First-principles data

## RuTi (#221), vacancy-assisted In migration, occupying the Ru lattice site, associated with a missing Ru atom
PBEsol on r2SCAN geometries results
remark: the same calculation in r2SCAN missed its lab check; a structure wasn't relaxed in its final electronic state; an upper bound
activation energy of diffusion at a fixed vacancy concentration: 4.00 eV

## TaN (P-6m2), Zn migration by the vacancy mechanism, on N's site, paired with a vacancy of N
r2SCAN results
remark: this method missed its lab check; may not be converged with the cell's size
activation energy of diffusion at a fixed vacancy concentration: 2.81 eV